According to HSE06 hybrid DFT, monoclinic ZnAg2GeS3Te (Cm) has an E_f of -0.39 eV per atom. According to r2SCAN meta-GGA, NaBi2TaO6 (R3) (-3% biaxial strain in the (10-10) plane) has a mean atomic volume of 13.9 Å3/atom. At the SevenNet-0 (machine-learned potential) level, orthorhombic W-Ta compound W3Ta (Pmm2) shows an E_f of -0.18 eV per atom. At the HSE06 hybrid DFT level, A15 Cr3Si shows a theoretical VBM–CBM gap of 0.00 eV. In experiments on Cr3Si (Pm-3n), the band gap is 0 eV (A15, metallic, no gap). At the r2SCAN meta-GGA level, tetragonal cerium iron germanide (CeFeGe3) (I4mm) shows a mean atomic volume of 18.0 Å3/atom. According to PET-OMAD-S (machine-learned potential), monoclinic iridium tin telluride (IrSnTe4) (C2/m) has a mean atomic volume of 26.8 Å3/atom. According to r2SCAN meta-GGA, TiWTaC3 (Imm2) has a theoretical VBM–CBM gap of 0.00 eV. At the DFT (PBEsol) level, TiHfO4 (I41/a) (on the lattice of TiGeO4) (remark: without LO-TO splitting) shows a highest phonon wavenumber at q = 0 (without LO–TO splitting) of 850 1/cm. At the HSE06+D3(BJ) level, triclinic Sc2Si4O11 (P-1) (remark: without LO-TO splitting) shows a highest phonon wavenumber at q = 0 (without LO–TO splitting) of 1102 1/cm. According to SevenNet-0 (machine-learned potential), tetragonal Cu-Au-Zn compound CuAu2Zn3 (P4/mmm) has an elastic constant C11 of 106.5 GPa, an elastic constant C12 of 110.8 GPa, an elastic constant C13 of 115.2 GPa, an elastic constant C33 of 133.6 GPa and an elastic constant C44 of 13.24 GPa. According to PBEsol+DMFT, orthorhombic Y-Co-Al compound YCoAl2 (Cmcm) (on the lattice of YPdAl2) has a largest lasting magnetic moment of any d shell in the paramagnetic regime of 0.169 μ_B, a largest instantaneous d-shell moment m_inst of 1.391 μ_B and a mass enhancement m*/m of 1.177. According to DFT (PBEsol), Sc6As3TeSe2 (C2/m) has a mean atomic volume of 20.6 Å3/atom. According to vdW-DF-cx, orthorhombic GaAl4Sb4As (Imm2) (remark: doubtful: it includes the strain energy of another functional's geometry) has an E_f of -0.19 eV per atom. At the DFT (PBEsol) level, PbB2HfSe6 (R-3) shows an elastic Debye temperature θD of 209.0 K. According to PBEsol+D3(BJ), triclinic BiTlNa2I4Br2 (P1) (remark: doubtful: it includes the strain energy of another functional's geometry) has a mixing energy relative to Na2TlBiI6 and Na2TlBiBr6 in the R3 structure of 6.328 meV atom⁻¹. According to r2SCAN meta-GGA, Hf4Cr (I4/m) has an E_f of 0.15 eV per atom. At the r2SCAN meta-GGA level, Al4AsSb3 (I-42m) (remark: without LO-TO splitting) shows a highest phonon wavenumber at q = 0 (without LO–TO splitting) of 354 1/cm. According to SevenNet-0 (machine-learned potential), Pb5Si2C (P3m1) has an E_f of 0.59 eV per atom. According to DFT (PBEsol), hexagonal strontium iridium boride (SrIr3B2) (P6/mmm) (on the lattice of BaIr3B2) has a DOS near EF (about ±0.2 eV) of 0.180 states/eV per atom. According to PBEsol on HSE06 bands + SOC, wurtzite InN (P63mc) (remark: doubtful: the differences between the cells may be largely numerical noise or rounding) has a directionally averaged electron mobility at room temperature of 6084 cm2/V·s. Measurements on it find an electron mobility of 3200 cm²/(V s) (wurtzite, 298 K, low doping). At the r²SCAN+D3(BJ) level, monoclinic titanium niobium selenide (TiNbSe4) (P2/m) (-1% biaxial strain in the (001) plane) shows a unit cell dimension a of 6.023 Å, a unit-cell edge length b of 3.468 Å, a c-axis lattice parameter of 6.183 Å, a volumetric mass density of 5.873 g/cc, a mean nearest-neighbour (NN) spacing of 2.552 Å and a d_min(Ti–first shell) of 2.542 Å. According to PET-OMAD-S (machine-learned potential), cubic titanium nitride (TiN) (Pm-3m) has an incompressibility of 210 GPa. In the lab, TiN (Fm-3m) shows a bulk modulus of 292 GPa. At the MACE-MPA-0 (machine-learned potential) level, CsK2Tl3I6 (Cm) shows an incompressibility of 11 GPa. At the DFT (PBEsol) level, rhombohedral gold gallium aluminum antimonide (Au3GaAlSb5) (R3m) shows a DOS near EF (about ±0.2 eV) of 0.514 states/eV per atom.